* ZnGeN$_2$ (R-3m): PBE+D3(BJ) heat of formation 0.09 eV per atom
* Hf$_2$ZrNb$_2$N$_5$ (I4mm): PET-OMAD-S (machine-learned potential) heat of formation -1.65 eV per atom